1. AgRu [Ama2, No. 40]: PBEsol ΔE_f 0.59 eV per atom
2. NbAl [P-6m2, No. 187]: PET-OMat-S (machine-learned potential) ΔE_f -0.19 eV per atom
3. ZrHf2Nb [Pmm2, No. 25]: PBEsol (remark: doubtful: it includes the strain energy of another functional's geometry) ΔE_f 0.13 eV per atom
4. Y2O3 [Pccn]: r2SCAN ΔE_f -3.76 eV per atom [measured: Y2O3 (Ia-3): formation enthalpy -440 kcal/mol (298 K)]
5. KTlMnO2 [Ama2, No. 40]: PBE+U ΔE_f -1.34 eV per atom
6. In2GaSb3 [P3m1, No. 156]: MACE-MPA-0 (machine-learned potential) ΔE_f -0.12 eV per atom
7. ordered In0.5Al0.5As0.5Sb0.5 [Pmm2, No. 25]: PBEsol (remark: doubtful: it includes the strain energy of another functional's geometry) ΔE_f -0.17 eV per atom
8. ordered Zn2Sn0.5Si0.5O4 [C2/m, No. 12]: revPBE+D3(BJ) (remark: doubtful: it includes the strain energy of another functional's geometry) ΔE_f -1.63 eV per atom
9. Ta2WN3 [P3]: r2SCAN ΔE_f -0.96 eV per atom
10. ordered Ga0.75Al0.25N [Cm, No. 8]: RPBE+D3 (remark: doubtful: it includes the strain energy of another functional's geometry) ΔE_f -0.58 eV per atom
11. ordered Sn0.5Si0.5C [P6_3mc, No. 186]: r2SCAN ΔE_f 0.34 eV per atom
12. In3BN4 [Pm, No. 6]: PBEsol ΔE_f -0.02 eV per atom
13. AlScO3 [P3m1, No. 156]: PBE (remark: doubtful: it includes the strain energy of another functional's geometry) ΔE_f -3.10 eV per atom
14. YRu2RhSi2 [Cmmm, No. 65]: PBEsol ΔE_f -0.80 eV per atom
15. K2PbSnO3 [C2]: LAK (remark: doubtful: it includes the strain energy of another functional's geometry) ΔE_f -1.62 eV per atom
16. BaNCSCl [P2_1/m, No. 11]: PBE ΔE_f -1.16 eV per atom
17. CoNi6Cu [P4/mmm, No. 123]: PBEsol ΔE_f 0.01 eV per atom
18. AuAg2Sb [P3m1, No. 156]: r2SCAN ΔE_f 0.16 eV per atom
19. GeBi3SbS7 [P3m1, No. 156]: r2SCAN (remark: doubtful: it includes the strain energy of another functional's geometry) ΔE_f -0.32 eV per atom
20. Pb2InPO6 [Pmm2, No. 25]: r²SCAN+rVV10 (remark: doubtful: it includes the strain energy of another functional's geometry) ΔE_f -1.79 eV per atom
21. K4BiAsO5 [Amm2, No. 38]: SCAN (remark: doubtful: it includes the strain energy of another functional's geometry) ΔE_f -1.48 eV per atom
22. fluorite-type SnO2 [Fm-3m]: rSCAN (remark: doubtful: it includes the strain energy of another functional's geometry) ΔE_f -1.64 eV per atom [measured: SnO2 (rutile, P42/mnm): formation enthalpy -138.8 kcal/mol, or -2.006 eV/atom]
23. KLa2TaO6 [P4mm, No. 99]: PBE ΔE_f -2.97 eV per atom
24. MgZn2O3 [Cm, No. 8], 44% unlike-species pairs, Cm ordering: PBEsol (remark: doubtful: it includes the strain energy of another functional's geometry) ΔE_f -1.84 eV per atom